DFT results

Within DFT-r2SCAN, an In atom (bonded to 5 O at 2.06 to 2.44 Å) in amorphous InGaZnO_x (In/Ga/Zn molar ratio 1/2/1) (defect-free, quenched sample 1) (remark: such values missed their lab check, which had only other elements; a learned potential made the glass) is found to have a ¹¹⁵In NMR quadrupolar coupling parameter C_Q of -302 MHz and an asymmetry parameter of the nuclear quadrupole interaction of 0.25.
An In atom (bonded to 5 O at 2.00 to 2.33 Å) in low-density amorphous InGaZnO4 (5.24 g/cm³) (defect-free, quenched sample 5) was studied in LAK on r²SCAN geometries (remark: such values missed their lab check, which had only other elements; a learned potential made the glass), where its ¹¹⁵In NMR quadrupolar coupling parameter C_Q equals -323 MHz.
Within HSE06 on r²SCAN geometries, an In atom (bonded to 5 O at 2.05 to 2.23 Å) in amorphous InGaZnO_x (In/Ga/Zn molar ratio 10/1/1) (defect-free, quenched sample 4) (remark: such values missed their lab check, which had only other elements; a learned potential made the glass) is found to have a ¹¹⁵In NMR quadrupolar coupling parameter C_Q of 120 MHz.
An In atom (bonded to 6 O; 3.48 Å from the defect) at interstitial H (charge -1; as a hydroxyl; nearest metals In at 2.6 Å, In at 2.6 Å, Zn at 2.7 Å, In at 2.7 Å and In at 2.9 Å) in amorphous In-Zn oxide (In:Zn = 1:1) was studied in HSE06 on r²SCAN geometries (remark: such values missed their lab check, which had only other elements; a learned potential made the glass; it may ionize in a larger cell; metals trap two of the electrons, and in HSE06 such forms are almost never as stable as charge +1), where its ¹¹⁵In NMR quadrupolar coupling parameter C_Q equals 184 MHz.
An In atom (bonded to 6 O; to 5 O without the defect; 3.42 Å from the defect) at an O vacancy holding one H (charge +1; as H on metal; the missing O was bonded to 4 In; nearest metals In at 2.0 Å, In at 2.3 Å, In at 2.4 Å, In at 2.4 Å and In at 3.4 Å) in amorphous InGaZnO_x (In/Ga/Zn molar ratio 3/1/2) was studied in LAK on r²SCAN geometries (remark: such values missed their lab check, which had only other elements; a learned potential made the glass; the structure isn't a minimum in HSE06; includes a lasting rearrangement of the glass; the sign means little, as η is near 1), where its ¹¹⁵In NMR quadrupolar coupling parameter C_Q equals -215 MHz.
Within DFT-r2SCAN, an In atom (bonded to 6 O; 3.90 Å from the defect) at interstitial H (charge +1; as a hydroxyl; nearest metals In at 2.5 Å, Ga at 2.6 Å, In at 2.7 Å, In at 2.7 Å and In at 2.8 Å) in amorphous InGaZnO_x (In/Ga/Zn molar ratio 3/1/1) (remark: such values missed their lab check, which had only other elements; a learned potential made the glass) is found to have a ¹¹⁵In NMR quadrupolar coupling parameter C_Q of 183 MHz and an asymmetry parameter of the nuclear quadrupole interaction of 0.54.
Within LAK on r²SCAN geometries, an In atom (neighbours O at 2.06, 2.09, 2.12 and 2.30 Å; H at 1.85 Å; nearest metal Ga at 3.11 Å; 1.85 Å from the defect) at an O vacancy holding two H (charge 0; as two H on metals; the missing O was bonded to 4 In; nearest metals In at 1.9 Å, In at 2.4 Å, In at 2.6 Å, In at 3.5 Å and In at 3.6 Å) in amorphous InGaZnO_x (In/Ga/Zn molar ratio 2/1/1) (remark: such values missed their lab check, which had only other elements; a learned potential made the glass; includes a lasting rearrangement of the glass) is found to have a ¹¹⁵In NMR quadrupolar coupling parameter C_Q of -114 MHz and an asymmetry parameter of the nuclear quadrupole interaction of 0.89.
An In atom (bonded to 6 O at 2.08 to 2.35 Å) in amorphous oxide of In and Ga in the atomic ratio 1:1 (defect-free, quenched sample 4) was studied in LAK on r²SCAN geometries (remark: such values missed their lab check, which had only other elements; a learned potential made the glass; the sign means little, as η is near 1), where its ¹¹⁵In NMR quadrupolar coupling parameter C_Q equals -160 MHz.